First-principles data

Compound, Method, Remark, "Distance from the Al atom to its nearest neighbour, Mo (charge -1) [Å]", Bader charge of the Al atom (charge -1) [e]
in-layer Al interstitial defect in free-standing ML 2H-MoSe₂, DFT-HSE06, "the same atoms are lower as another defect; such sites, shapes and spins missed their lab check", 2.33, 2.26